Calculated properties

clean GaAs(111)B-2×2, neutral Se atom on As's site, 1.66 nm² cell by rev-vdW-DF2//r2SCAN+rVV10 (remark: r2SCAN+rVV10 missed its lab check; includes a rearrangement of the surface) => segregation energy from the fifth atomic layer to a top-layer site that bears an adatom (negative if favourable) -0.28 eV